DFT results

When near-interface V_O, amorphous SiO₂ on 1L MoS₂ (3.2 Å into the amorphous SiO2 from interface 1, total charge 0, reaction: Si-Si + H2O → Si-OH + H-Si) is calculated with RPBE (remark: one path at one site in one model; an end point may not be fully relaxed; may include a change elsewhere in the stack; not checked against measurements), the energy of the transition state relative to the neutral site alone and H2O in the gas is 1.33 eV and the energy of the final state relative to the neutral site alone and H2O in the gas is -1.00 eV. We ran HISS on an O vacancy near the SiO₂/strained-Si₀.₅Ge₀.₅(001) interface, strain set by Si (0.9 Å into the Si0.5Ge0.5 from interface 1, total charge 0, reaction: Si-Si + H2O → Si-OH + H-Si) (remark: one path at one site in one model; the bonds that change differ from those named; not checked against measurements) and found that its energy of the transition state relative to the neutral site alone and H2O in the gas is 0.36 eV and its energy of the final state relative to the neutral site alone and H2O in the gas is -1.28 eV.